DFT results

Within GAM, InB3P2As2 [Cm] is found to have a calculated minimum direct energy gap of 0.763 eV.
In experiments on PbTe (Fm-3m), the smallest direct gap is 0.32 eV (rocksalt, 300 K, direct). rock-salt PbTe was studied in DD-RSH-CAM, where its calculated minimum direct energy gap equals 1.039 eV.
Within rVV10, Sc2GeSb2Te7 [P-3m1] ((0001) in-plane biaxial strain of +1%) is found to have a calculated minimum direct energy gap of 0.548 eV.
ordered Rb0.5K1.5NaSb [P3m1] was studied in WC, where its calculated minimum direct energy gap equals 0.362 eV.
defect chalcopyrite ZnAl2Te4 (keeping the CdAl2Te4 lattice) was studied in DFT (LDA), where its calculated minimum direct energy gap equals 1.544 eV.
Within DFT (r2SCAN), ScInO3 [P63/mmc] is found to have a calculated minimum direct energy gap of 2.913 eV.
Within rMGGAC, PdO2 [P6_3mc] is found to have a calculated minimum direct energy gap of 1.906 eV.
RbAgO2 [C2/c] was studied in r²SCAN+D3(BJ), where its calculated minimum direct energy gap equals 1.814 eV.
Within HISS, Rb3LuCl6 [R-3] is found to have a calculated minimum direct energy gap of 7.192 eV, an orientationally averaged effective hole mass (harmonic average) of 4.535 m_0, a Voigt–Reuss–Hill shear modulus of 5.64 GPa, a Young's modulus (Voigt–Reuss–Hill average) of 14.98 GPa, a stiffness matrix element C11 of 26.78 GPa and a stiffness matrix element C12 of 13.80 GPa.
GaNbO4 [I-4] (-1% uniaxial strain along [110]) was studied in DFT (LDA), where its calculated minimum direct energy gap equals 4.928 eV.
Within MS2, Sc2SSe2 [Immm] is found to have a calculated minimum direct energy gap of 1.380 eV.
Within HSE06+D3(BJ), Sn2O3 [C2/m] ((001) in-plane biaxial strain of -2%) is found to have a calculated minimum direct energy gap of 2.300 eV, a strain-induced change in total energy of 5.637 meV/atom and a mean in-plane stress (negative in compression) of -3.112 GPa.